Computed values

Q: What does r2SCAN meta-GGA give for Pt substituting for Ir in D019 WIr3 (P63/mmc) (1 in 18)?
A: The substitution energy is 0.45 eV.

Q: What does DFT (PBEsol) give for the (100) surface of Ta4W (I4/m) (7.3 Å film)?
A: The density of states within about 0.2 eV of the Fermi energy is 0.969 states/eV per atom.

Task: estimate the HSE06 hybrid DFT result for the (110) facet of MgYPt₂ (P4/mmm) (4.9 Å film).
Answer: density of states within about 0.2 eV of the Fermi energy 0.355 states/eV per atom

Task: estimate the DFT-LDA result for a sheet of In5Ga3Te2Se6 (Cm) (1 layer).
Answer: computed min. direct gap 1.543 eV

Q: What does SOGGA give for a Cd-on-Sb substitution in a sheet of ScSbSe₃ (1 in 4) (remark: doubtful)?
A: The E_vac − EF is 5.91 eV.

Task: estimate the SevenNet-0 (machine-learned potential) result for Pu₄As₃P (Pm-3m).
Answer: G_VRH 32.49 GPa, aggregate Young's modulus Y (VRH) 84.97 GPa, max. Γ phonon freq. (computed cell) 172.3 cm^-1, formation energy referenced to the Fm-3m phases of PuAs and PuP 35.74 meV per atom, Poisson's ratio (Voigt–Reuss–Hill average) 0.308 and longitudinal wave velocity of the polycrystalline aggregate 3.358 km/s

Task: estimate the MACE-MPA-0 (machine-learned potential) result for Ti6CO2 (Pnnm).
Answer: G_VRH 98.18 GPa, aggregate Young's modulus Y (VRH) 254.2 GPa, Poisson's ratio (Voigt–Reuss–Hill average) 0.295, longitudinal wave velocity of the polycrystalline aggregate 8.259 km/s, vt (polycrystal) 4.455 km/s and elastic Debye temperature θD 640.5 K

Q: What does r2SCAN meta-GGA give for a neutral Zr-on-V antisite (next to 8 Si, 2 Ti and 2 V) in ZrTi3V2Si6 (Pm) (24-atom cell, from the pure elements)?
A: The energy of formation is 0.36 eV.

Task: estimate the r²SCAN+D3(BJ) result for a vanadium-on-Ti substitution in 1T-TiSe₂ (1 in 9).
Answer: density of states within about 0.4 eV of the Fermi energy 0.300 states/eV per atom, near-EF spin polarization 35.02 %, net spin magnetic moment per cell 1.52 μ_B and highest spin moment of any atom 1.528 μ_B

Q: What does DFT (PBEsol) give for neutral antisite Fe on the Ti sublattice (site 1 of 2) in Ti₃FeS₆ (P-31c) (40-atom cell)?
A: The density of states within about 0.4 eV of the Fermi energy is 0.670 states/eV per atom, the near-EF spin polarization is 4.71 %, the net spin magnetic moment per cell is 5.658 μ_B and the highest spin moment of any atom is 1.901 μ_B.

Q: What does r2SCAN meta-GGA give for KAu₂AsSe₄ (I222)?
A: The lattice constant a is 6.549 Å, the c lattice constant is 8.666 Å, the crystal density is 5.807 g cm⁻³, the mean distance to the closest neighbouring atom is 2.526 Å and the average bond length from As to its 4 closest atoms is 2.365 Å.

Q: What does DFT (PBEsol) give for the (001) facet of Ni₈InSn₂ (Immm) (5.5 Å film)?
A: The density of states within about 0.2 eV of the Fermi energy is 1.094 states/eV per atom.